Calculated properties

Formula, Space group, System, Theory, Result
InYN₂, #123, -, r2SCAN, heat of formation -0.96 eV/atom
AlCu₃, #123, "-4.5% uniaxial strain along [001], other dimensions held", PBE, frequency of the lowest Γ-point optical mode (negative values denote imaginary frequencies) 163.4 cm⁻¹